DFT results

AsF$_5$ (P6$_3$/mmc) was studied in r2SCAN+D4, where its net moment equals 0.0 μB per atom.
Within Boltzmann equation in r2SCAN, Y$_6$TeO$_{12}$ (R-3) is found to have a share of the lattice thermal conductivity that is tunnelling between modes at 300 K by the Boltzmann equation in r2SCAN of 6.00 %, a ratio of the best direction's lattice thermal conductivity to the worst's at 300 K by the Boltzmann equation in r2SCAN of 1.31, a lattice thermal conductivity in its worst direction at 300 K by the Boltzmann equation in r2SCAN of 5.90 W/(m K), a mean width of the phonons, as a share of their frequency, in r2SCAN at 300 K of 1.6 % and a mean lattice thermal conductivity in r2SCAN at 300 K of 6.5 W/(m K).
Sc$_4$FeAl$_3$ (Im-3m) was studied in r2SCAN, where its density equals 3.52 g/cm³, its energy above competing phases equals 49 meV/atom, its cohesive energy equals 4.30 eV/atom and its states at Fermi level equals 0.47 per eV per atom.
wolframite NiWO$_4$ was studied in r2SCAN (remark: without scattering by spins), where its lattice thermal conductivity along a at 300 K by the Boltzmann equation in r2SCAN equals 8.56 W/(m K), its lattice thermal conductivity along b at 300 K by the Boltzmann equation in r2SCAN equals 7.06 W/(m K), its lattice thermal conductivity along c at 300 K by the Boltzmann equation in r2SCAN equals 12.21 W/(m K), its mean lattice thermal conductivity with one isotope of each element at 300 K by the Boltzmann equation in r2SCAN equals 9.36 W/(m K) and its lattice thermal conductivity in its best direction at 300 K by the Boltzmann equation in r2SCAN equals 12.23 W/(m K).